AgSbO3 [#148], on the lattice of KSbO3
functional: PET-OMAD-S (machine-learned potential)
elastic constant C11: 58.09 GPa
elastic constant C12: -15.31 GPa
elastic constant C13: -89.63 GPa
elastic constant C33: -84.08 GPa
elastic constant C44: -24.82 GPa

LiCu4PAs2 [#123]
functional: PET-MAD-S 1.6 (machine-learned potential)
elastic constant C11: 56.61 GPa
elastic constant C12: 40.22 GPa
elastic constant C13: 50.64 GPa
elastic constant C33: 124.1 GPa
elastic constant C44: -11.60 GPa

ordered TlI0.5Br0.5 [#123]
functional: SevenNet-0 (machine-learned potential)
elastic constant C11: 13.12 GPa
elastic constant C12: 15.25 GPa
elastic constant C13: 4.62 GPa
elastic constant C33: 24.00 GPa
elastic constant C44: -0.93 GPa

SrAg4AsBi [#160]
functional: SevenNet-0 (machine-learned potential)
elastic constant C11: 72.20 GPa
elastic constant C12: 47.71 GPa
elastic constant C13: 29.07 GPa
elastic constant C33: 48.65 GPa
elastic constant C44: 2.89 GPa

W [#225]
functional: PBE
remark: doubtful: the cell is unstable against strain in DFT
elastic constant C11: 68.40 GPa
elastic constant C12: 395.4 GPa
elastic constant C44: -138.0 GPa

Zr3P2S3 [#189]
functional: PET-OMat-S (machine-learned potential)
elastic constant C11: 217.3 GPa
elastic constant C12: 104.7 GPa
elastic constant C13: 29.00 GPa
elastic constant C33: 131.3 GPa
elastic constant C44: -120.3 GPa

KGaHg2 [F-43m], on the lattice of KIn2Ga
functional: PET-MAD-S 1.6 (machine-learned potential)
elastic constant C11: 23.96 GPa
elastic constant C12: 22.94 GPa
elastic constant C44: -20.06 GPa

CeAg2P2 [#129]
functional: MACE-MPA-0 (machine-learned potential)
elastic constant C11: 64.69 GPa
elastic constant C12: 71.55 GPa
elastic constant C13: 67.62 GPa
elastic constant C33: 107.7 GPa
elastic constant C44: -12.57 GPa

AuBiSe2 [#166]
functional: PET-OMat-S (machine-learned potential)
elastic constant C11: 77.71 GPa
elastic constant C12: 72.14 GPa
elastic constant C13: 51.87 GPa
elastic constant C33: 72.25 GPa
elastic constant C44: -14.29 GPa

PbZnSSe [#156]
functional: MACE-MPA-0 (machine-learned potential)
elastic constant C11: 61.53 GPa
elastic constant C12: 25.30 GPa
elastic constant C13: 13.10 GPa
elastic constant C33: 33.92 GPa
elastic constant C44: -8.88 GPa

CaZn3O4 [#160]
functional: rigid-ion Morse (force field)
remark: doubtful: the cell is unstable against strain in DFT
elastic constant C11: 139.6 GPa
elastic constant C12: 104.2 GPa
elastic constant C13: 84.96 GPa
elastic constant C33: 239.8 GPa
elastic constant C44: -43.69 GPa

PbS [#186]
functional: PBE
elastic constant C11: 52.65 GPa
elastic constant C12: 53.96 GPa
elastic constant C13: 14.36 GPa
elastic constant C33: 91.78 GPa
elastic constant C44: 13.89 GPa

Na4BN2Cl [#123]
functional: PBEsol
elastic constant C11: 57.87 GPa
elastic constant C12: 16.33 GPa
elastic constant C13: -0.56 GPa
elastic constant C33: 0.48 GPa
elastic constant C44: -1.62 GPa

LaScO3 [#164]
functional: MACE-MPA-0+D3(BJ) (machine-learned potential)
remark: doubtful: the cell is unstable against strain in DFT
elastic constant C11: 142.0 GPa
elastic constant C12: 183.2 GPa
elastic constant C13: 93.78 GPa
elastic constant C33: 180.6 GPa
elastic constant C44: 66.47 GPa

B2 NbRu [#221]
functional: PET-OMat-S (machine-learned potential)
remark: doubtful: the cell is unstable against strain in DFT
elastic constant C11: 199.1 GPa
elastic constant C12: 237.4 GPa
elastic constant C44: 56.54 GPa

AlSn2VO8 [#82]
functional: PET-MAD-S 1.6 (machine-learned potential)
elastic constant C11: 385.0 GPa
elastic constant C12: 180.6 GPa
elastic constant C13: 124.6 GPa
elastic constant C33: 233.6 GPa
elastic constant C44: 19.06 GPa